r2SCAN+rVV10 predicts that Al2NbCu in P4/mmm, #123 has a basal-plane resistivity scaling figure of merit (ρ0λ) of 17.84 10⁻¹⁶ Ω m² and a ρλ along the c-axis of 15.62 10⁻¹⁶ Ω m². DFT (PBEsol) predicts that Cu2CaP2 in P-3m1, #164 has a basal-plane resistivity scaling figure of merit (ρ0λ) of 8.871 10⁻¹⁶ Ω m², a ρλ along the c-axis of 17.84 10⁻¹⁶ Ω m², a ν_VRH of 0.351, an aggregate compressional wave velocity VP of 5.316 km/s, a vt (polycrystal) of 2.548 km/s and a θD^el of 333.0 K. OFR2 gives In in I4/mmm a basal-plane resistivity scaling figure of merit (ρ0λ) of 7.405 10⁻¹⁶ Ω m² and a ρλ along the c-axis of 7.208 10⁻¹⁶ Ω m². DFT (r2SCAN) predicts that TiNbIn in I4mm has a basal-plane resistivity scaling figure of merit (ρ0λ) of 9.314 10⁻¹⁶ Ω m² and a ρλ along the c-axis of 19.77 10⁻¹⁶ Ω m². DFT (PBEsol) gives AgRuLu2C in P4/mmm, #123 a basal-plane resistivity scaling figure of merit (ρ0λ) of 20.98 10⁻¹⁶ Ω m², a ρλ along the c-axis of 9.501 10⁻¹⁶ Ω m², a ν_VRH of 0.280, an aggregate compressional wave velocity VP of 4.530 km/s, a vt (polycrystal) of 2.506 km/s and a θD^el of 320.0 K. DFT (PBEsol) gives Ni2PdRuSi2 in P4mm, #99 a basal-plane resistivity scaling figure of merit (ρ0λ) of 30.29 10⁻¹⁶ Ω m², a ρλ along the c-axis of 20.25 10⁻¹⁶ Ω m² and a ν_VRH of 0.369. DFT (r2SCAN) predicts that Ca2AuMg in P4/mmm (on the lattice of Ca2AuAg) has a basal-plane resistivity scaling figure of merit (ρ0λ) of 11.59 10⁻¹⁶ Ω m² and a ρλ along the c-axis of 11.15 10⁻¹⁶ Ω m². DFT (PBEsol) gives AuMoZrHf in P4mm, #99 (keeping the HfZrMoRh lattice) a basal-plane resistivity scaling figure of merit (ρ0λ) of 10.09 10⁻¹⁶ Ω m² and a ρλ along the c-axis of 9.702 10⁻¹⁶ Ω m². DFT (PBEsol) gives IrTaGe in P-6m2, #187 (keeping the HfIrGe lattice) a basal-plane resistivity scaling figure of merit (ρ0λ) of 29.85 10⁻¹⁶ Ω m² and a ρλ along the c-axis of 27.96 10⁻¹⁶ Ω m². DFT (LDA) predicts that fcc calcium in Fm-3m, #225 (uniaxial strain ε = +3% along [111]) has a basal-plane resistivity scaling figure of merit (ρ0λ) of 13.92 10⁻¹⁶ Ω m², a ρλ along the c-axis of 16.39 10⁻¹⁶ Ω m², a strain energy of 3.240 meV/atom and a uniaxial tensile stress (negative in compression) of 1.063 GPa. DFT (PBEsol) gives BaNiGa2 in R-3m (on the lattice of BaIrGa2) a basal-plane resistivity scaling figure of merit (ρ0λ) of 10.63 10⁻¹⁶ Ω m² and a ρλ along the c-axis of 21.00 10⁻¹⁶ Ω m². DFT (r2SCAN) predicts that HfTiSb in I4mm, #107 has a basal-plane resistivity scaling figure of merit (ρ0λ) of 19.46 10⁻¹⁶ Ω m² and a ρλ along the c-axis of 9.925 10⁻¹⁶ Ω m². DFT (PBEsol) predicts that Ga3AgSc2 in P3m1, #156 has a basal-plane resistivity scaling figure of merit (ρ0λ) of 24.76 10⁻¹⁶ Ω m², a ρλ along the c-axis of 57.35 10⁻¹⁶ Ω m², a ν_VRH of 0.247, an aggregate compressional wave velocity VP of 5.105 km/s, a vt (polycrystal) of 2.957 km/s and a θD^el of 373.6 K. DFT (r2SCAN) gives AuBaGe2 in R-3m, #166 a basal-plane resistivity scaling figure of merit (ρ0λ) of 20.25 10⁻¹⁶ Ω m² and a ρλ along the c-axis of 27.44 10⁻¹⁶ Ω m². DFT (r2SCAN) predicts that AuPt2Hf in P4/mmm, #123 (keeping the HfPt2Ni lattice) has a basal-plane resistivity scaling figure of merit (ρ0λ) of 16.45 10⁻¹⁶ Ω m² and a ρλ along the c-axis of 8.071 10⁻¹⁶ Ω m². DFT (r2SCAN) predicts that Si2CGe in P3m1, #156 ((0001)-plane biaxial strain: +2.4%, cell clamped out of plane) has a basal-plane resistivity scaling figure of merit (ρ0λ) of 44.35 10⁻¹⁶ Ω m², a strain energy of 13.00 meV/atom and an average of the two in-plane principal stresses (tension taken as positive) of 5.629 GPa.